Q: What does harmonic transition-state theory on optB88-vdW//rev-vdW-DF2 give for the reaction CN* → C* + N* on Ru/Si-terminated CsCl-type RuSi(110) precovered with 14.4 Si per nm² (0.97 nm² cell) (remark: the same calculation in rev-vdW-DF2 missed its lab check on clean surfaces' barriers; the surface itself rearranges; an adsorbed state may be short-lived; only an estimate, as no saddle converged)?
A: The log10 of the forward rate coefficient in s⁻¹ at 200 °C is -3.5, the log10 of the forward rate coefficient in s⁻¹ at 300 °C is -0.9 and the log10 of the forward rate coefficient in s⁻¹ at 400 °C is 0.8.

Task: estimate the G0W0@ωB97X-D3(BJ)//ωB97X-D3(BJ) result for gaseous SnH(SiH3) (name: hydrido(silyl)tin).
Answer: binding energy of the occupied level numbered 1 from the HOMO, degenerate sets counted once 8.4 eV

Q: What does RPBE on r²SCAN geometries give for vacancy-assisted Os migration in NbN [P-6m2] (on Nb's site, paired with a vacancy of Nb) (remark: not checked against measurements)?
A: The Eb(solute–vacancy), with Eb > 0 for attraction is 1.39 eV.

Task: estimate the G0W0@ωB97X-D3(BJ)//ωB97X-D3(BJ) result for gaseous AlMe2(SMe) (name: (methanethiolato)dimethylaluminium) (remark: not checked against measurements).
Answer: binding energy of the occupied level numbered 8 from the HOMO, degenerate sets counted once 20.0 eV, binding energy of the occupied level numbered 9 from the HOMO, degenerate sets counted once 22.0 eV and binding energy of the occupied level numbered 10 from the HOMO, degenerate sets counted once 23.9 eV

Q: What does rev-vdW-DF2 give for the reaction MoF5* → MoF4* + F* on Si-terminated tetragonal MoSi2(112) precovered with 6.5 CH3 per nm² (1.24 nm² cell) (remark: the layer has a lower arrangement that the search missed; the saddle has no imaginary mode on a rigid slab; the surface itself rearranges; the layer rearranges into a higher form than its reference, and a lower one may exist; may include a further rebuilding of the surface)?
A: The stretched Mo-F bond length in the TS geometry (bond breaking) is 3.29 Å, the net Bader charge of the adsorbate at the transition state is -2.50 e and the ΔE_ZPE‡ for the forward reaction is -0.01 eV.

Task: estimate the r²SCAN-D4//ωB97X-D3(BJ) result for the pre-reaction complex of the gas-phase ligand exchange Ti(C2H5)F3 + Zn(C2H5)2 → Ti(C2H5)2F2 + Zn(C2H5)F (singlet) (remark: not checked against measurements).
Answer: enthalpy relative to the separated reactants at 298 K -19.2 kJ/mol

Task: estimate the optB88-vdW//rev-vdW-DF2 result for the reaction CF3C(O)O* → CF3CO* + O* on Rh(100) (remark: not checked against measurements).
Answer: reaction energy with each species adsorbed separately -0.20 eV

Q: What does harmonic transition-state theory on optB88-vdW//rev-vdW-DF2 give for the H-abstraction step of adsorbed Mo((CH3)3CN)2(N(CH3)2)2 on Mo(321) at an O areal density of 7.8 nm⁻², yielding Mo((CH3)3CN)2(CH3NCH2)(N(CH3)2)* and H* (1.67 nm² cell) (remark: the same calculation in rev-vdW-DF2 missed its lab check on clean surfaces' barriers; the layer rearranges into a higher form than its reference, and a lower one may exist; may be too fast, as any rise to the separated fragments isn't counted)?
A: The log10 of the reactive sticking coefficient at 300 °C, neglecting site blocking by the layer is 0.0.

Task: estimate the HSE06 on r²SCAN+rVV10 geometries result for t-Hf0.5Zr0.5O2:Ga (P42/nmc) with 12.5% Ga on the cation sublattice and 3.12% charge-compensating V_O on the O sublattice (clamped to the polar phase's (001) plane at +2% biaxial strain, in its own lowest orientation, one quasi-random Hf14Zr14Ga4O62 cell) (remark: the same calculation in r2SCAN+rVV10 missed its lab check; the polar phase is strongly distorted; the tetragonal cell is distorted, and is tetragonal only on average).
Answer: film energy relative to the polar orthorhombic phase (Pca2_1) film -13.6 meV per formula unit

Q: What does r²SCAN+rVV10 give for the removal of one surface atom as Pd(g) on initially bare Pd(111), after adsorbing 3.8 F per nm² (0.79 nm² cell) (remark: not checked against measurements; an upper bound; its electronic state is in doubt; r2SCAN+rVV10's magnetism here may be an artefact)?
A: The removal energy of the most easily removed site found, with surface species providing any ligands is 5.17 eV.

Q: What does RPBE on rescaled r²SCAN geometries give for a free-standing 1.04 nm thick (0001) film of Pt2Al3 [P-3m1] (10 atomic layers, both faces Al-terminated and cut 0.97 Å above the next Pt layer, 300 K, current along [11-20]) (remark: not checked against measurements)?
A: The width-normalised Sharvin conductance GSh/W is 6.10 G₀/nm, the ballistic conductance per unit cross-sectional area is 0.449 ×10¹⁵ S/m², the ballistic conductance per unit area relative to bulk is 0.949 and the ratio of electrical conductivity to that of the bulk for a common constant relaxation time is 0.931.

Q: What does r²SCAN ΔSCF on r²SCAN+rVV10 geometries give for an F atom (in F2S; bonded to S; F-S 1.62 Å) of reacted SF4 (split into F2S (on Ni) and 2 × F (on Si)) on clean NiSi(010) slab (Miller indices referred to the Pnma cell with b shortest) (coverage 0.89 per nm²) (remark: its lab check passed, but had no case like this; the thin slab distorts; the surface is metastable, as it has a lower form; other products may be lower)?
A: The F 1s BE (vs. EF, one-point calibration to experiment) is 685.26 eV.

Task: estimate the PBE0-D3(BJ)/SMD//B3LYP-D4 with 12 explicit outer waters result for the electrode reaction [GeF(OH)4]⁻ + 2 H⁺ + 2 e⁻ = [GeF(OH)2]⁻ + 2 H2O in water (remark: the method's mean absolute error on like measurements is 0.19 V).
Answer: standard electrode potential vs SHE -0.11 V

Q: What does RPBE on rescaled r²SCAN geometries give for the V_N–Br complex in WN [Pm-3m] (Br next to 4 W and 8 N, including the vacancy's formation, Br taken from Br2 gas, removed N referred to the pure element) (remark: not checked against measurements; the small cell strains the trapped impurity, raising its energy)?
A: The energy of solution ΔE_sol (ZPE not included) is 5.18 eV and the energy of solution corrected for zero-point vibrations using r2SCAN frequencies is 5.22 eV.

Task: estimate the r²SCAN on HSE06 geometries result for Mg_Ga-V_As in GaAs (charge +1, spin 1/2, about C3v symmetry, nucleus: As with 4 Ga at 2.43 to 2.49 Å, 2.43 Å from the atom with the most spin, mean of 3 alike) (remark: this charge is never the stable one; not fully relaxed).
Answer: ⁷⁵As nuclear quadrupole coupling constant 35.9 MHz and spin density integrated over the atom's Voronoi cell 0.017 electrons

Task: estimate the DFT (r2SCAN) result for substitutional Sn on an Ga site near the amorphous Al2O3/amorphous InGa3Zn2O8 interface (0.7 Å into the amorphous InGa3Zn2O8 from interface 1, at a site bonded to 4 O) (remark: one site in one model; shallow levels aren't counted).
Answer: stable charge q between the valence and conduction band edges of a-InGa3Zn2O8 1 e